First-principles data

Task: estimate the r2SCAN+rVV10 result for a single Ru adatom on Cu(100) with Zr in a quarter of its top layer (remark: a lower site may have been missed; the adatom is metastable, as it's lower once it enters or rearranges the surface; probably depends on the cell's size; the added element's arrangement is assumed).
Answer: energy change on exchange with a top-layer atom -1.134 eV